crystal; theory; in-plane lattice constant [Å]
free-standing pristine hexagonal bilayer SiO2; r²SCAN+rVV10; 5.261
free-standing pristine monolayer 1H-MoSe2; r²SCAN+rVV10; 3.308